O vacancy in the vicinity of the a-InGaZnO₄/a-SiO₂ interface (model no. 2), 3.4 Å into the amorphous InGaZnO4 from interface 2, total charge 0, reaction: the O vacancy + H2 → 2 H on its cations by DFT (r2SCAN) (remark: one path at one site in one model; not checked against measurements) => energy of the initial state relative to the neutral site alone and H2 in the gas 0.57 eV, energy of the transition state relative to the neutral site alone and H2 in the gas 1.12 eV, energy of the final state relative to the neutral site alone and H2 in the gas 0.28 eV
an O vacancy near the interface of amorphous Al2O3 on amorphous SiO2, 0.6 Å into the amorphous Al2O3 from interface 1, total charge 0, reaction: the O vacancy + H2 → 2 H on its cations by r²SCAN+rVV10 (remark: one path at one site in one model; not checked against measurements) => energy of the initial state relative to the neutral site alone and H2 in the gas 0.59 eV, energy of the transition state relative to the neutral site alone and H2 in the gas 1.26 eV, energy of the final state relative to the neutral site alone and H2 in the gas -0.55 eV
near-interface regular Hf–O bond, a-HfO₂ on a-In₂O₃, 1.5 Å into the amorphous HfO2 from interface 2, total charge 0, reaction: among the atoms of Hf-O + H2, a step that breaks In-O, In-O, In-O, In-O, In-O, O-Hf and H-H and forms In-O, In-O, In-O, In-O, In-O, In-O, In-O, O-H and O-H by r²SCAN+rVV10 (remark: one path at one site in one model; an end point may not be fully relaxed; may include a change elsewhere in the stack; not checked against measurements) => energy of the initial state relative to the neutral site alone and H2 in the gas 0.48 eV
a regular Si-Si bond near the interface of SiO2 on relaxed Si0.25Ge0.75(001), 0.7 Å into the Si0.25Ge0.75 from interface 2, total charge 0, reaction: Si-Si + H2 → Si-H + H-Si by hybrid DFT (HSE06) (remark: one path at one site in one model; not checked against measurements) => energy of the initial state relative to the neutral site alone and H2 in the gas 1.41 eV, energy of the final state relative to the neutral site alone and H2 in the gas 1.07 eV
near-interface regular Zn–O bond, a-Al₂O₃ on a-InGa₃Zn₂O₈, 1.6 Å into the amorphous InGa3Zn2O8 from interface 1, total charge 0, reaction: Zn-O + H2 → Zn-H + H-O by DFT (r2SCAN) (remark: one path at one site in one model; not checked against measurements) => energy of the initial state relative to the neutral site alone and H2 in the gas 0.84 eV, energy of the transition state relative to the neutral site alone and H2 in the gas 1.30 eV, energy of the final state relative to the neutral site alone and H2 in the gas 1.07 eV
Al₂O₃/GaN(0001) interface with a nearby oxygen vacancy, 4.8 Å into the amorphous Al2O3 from interface 1, the Ga face, (0001), of GaN against Al2O3, total charge 0, reaction: the O vacancy + H2 → 2 H on its cations by HISS (remark: one path at one site in one model; not checked against measurements) => energy of the initial state relative to the neutral site alone and H2 in the gas 1.07 eV, energy of the transition state relative to the neutral site alone and H2 in the gas 2.18 eV, energy of the final state relative to the neutral site alone and H2 in the gas -0.20 eV
near-interface regular Ga–O bond, a-Al₂O₃ on a-InGaZn₄O₇, 0.3 Å into the amorphous InGaZn4O7 from interface 1, total charge 0, reaction: Ga-O + H2 → Ga-H + H-O by hybrid DFT (HSE06) (remark: one path at one site in one model; an end point may not be fully relaxed; not checked against measurements) => energy of the initial state relative to the neutral site alone and H2 in the gas 1.21 eV, energy of the transition state relative to the neutral site alone and H2 in the gas 2.18 eV
regular Al-O bond near the interface of Al2O3 on Ga-terminated GaAs(001), 1.2 Å into the amorphous Al2O3 from interface 1, the upper cation-terminated (001) face of GaAs against Al2O3, total charge 0, reaction: Al-O + H2 → Al-H + H-O by r²SCAN+rVV10 (remark: one path at one site in one model; not checked against measurements) => energy of the initial state relative to the neutral site alone and H2 in the gas 0.48 eV, energy of the transition state relative to the neutral site alone and H2 in the gas 1.26 eV, energy of the final state relative to the neutral site alone and H2 in the gas 1.01 eV